optB88-vdW predicts that BaTa2Se2S4 in Cm has a hole effective mass (harmonic mean over directions) of 0.508 m_e. PBEsol+DMFT predicts that a neutral Sn vacancy (Vac(Sn)) in V6AlSn in Pm-3 (32-atom cell) has a max. long-lived d moment (PM state) of 0.512 Bohr magnetons and a max. d-shell μ_inst of 1.980 Bohr magnetons.